DFT results

Calculations on hafnium molybdenum nitride (HfMo3N4) [I4/mmm] with MACE-MPA-0 (machine-learned potential) yield a volume per atom of 10.8 Å^3/atom.
With r²SCAN+SOC, we obtain for barium copper aluminum silicide (BaCuAlSi2) [I-4m2] (-0.8% uniaxial deformation along [001]) a volume per atom of 19.8 Å^3/atom.